According to r²SCAN+rVV10, Si(nPr)(OMe)3 adsorbed on TiN(111), with a full layer of NH in the places of the next N (molecular adsorption, coverage 0.68 nm⁻²) (remark: an idealized termination) has a deformation energy of the surface of 0.04 eV, an E_def(adsorbate) of 0.01 eV, an interaction energy (E_int) of the distorted fragments, adsorbate and surface of -0.81 eV and a nonlocal vdW term of the adsorption energy of -0.56 eV.
According to r²SCAN+rVV10, SiMe2(NMe2)2 adsorbed on bare AlN(10-10) (molecular adsorption, coverage 1.08 nm⁻²) (remark: at best metastable, as a reacted form is lower in r2SCAN+rVV10) has a deformation energy of the surface of 0.51 eV, an E_def(adsorbate) of 0.91 eV, an interaction energy (E_int) of the distorted fragments, adsorbate and surface of -4.02 eV and a nonlocal vdW term of the adsorption energy of -0.75 eV.
At the r²SCAN+rVV10 level, trimethylindium on a clean molybdenum (110) surface (molecular adsorption, coverage 0.89 nm⁻²) (remark: partly dissociated, with a bond stretched by over 18%; at best metastable, as a reacted form is lower in r2SCAN+rVV10) shows a deformation energy of the surface of 0.29 eV, an E_def(adsorbate) of 1.94 eV, an interaction energy (E_int) of the distorted fragments, adsorbate and surface of -4.33 eV and a nonlocal vdW term of the adsorption energy of -0.55 eV.
At the r²SCAN+rVV10 level, CH4 adsorbed on bare amorphous InGaZnO4 (coverage 0.86 per nm², intact) (remark: one small patch, and a learned potential made the glass) shows a deformation energy of the surface of 0.03 eV, an E_def(adsorbate) of 0.03 eV, an interaction energy (E_int) of the distorted fragments, adsorbate and surface of -0.47 eV, a nonlocal vdW term of the adsorption energy of -0.13 eV, a ΔE_ZPE on adsorption of 0.03 eV and a largest harmonic wavenumber of the adsorbed species of 3144 cm-1.